Simulation summary

triclinic C18H21O6P (space group P1) by r2SCAN+rVV10 → formation energy from the elements -0.3 eV/atom
NaTlNpF6 (space group P-31c) by r2SCAN → formation energy from the elements -3.3 eV/atom
tetragonal SrIn (space group I4/mmm) by r2SCAN → formation energy from the elements -0.6 eV/atom
ScPt3In2 (space group Cmmm) by r2SCAN → formation energy from the elements -0.8 eV/atom